Simulation summary

r²SCAN predicts that ordered Si$_{0.5}$Sn$_{0.5}$ (space group P6$_3$mc) (+3% equibiaxial strain in (0001)) has an average volume per atom of 29 Å³ per atom.
GGA-PBEsol predicts that Ca$_4$CdSn$_2$ (space group R$\bar{3}$m) (at p = 8 GPa) has an average volume per atom of 26 Å³ per atom.
r²SCAN predicts that Ti$_3$Co$_3$NiPtAl$_2$ (space group Cm) (uniaxially strained by -2.4% along [010]) has an average volume per atom of 13 Å³ per atom.
PET-OMat-S+D3(BJ) (machine-learned potential) predicts that In5Al3P4Sb4 (space group R3m) (+0.8% biaxial strain in the (0001) plane) has an average volume per atom of 28 Å³ per atom.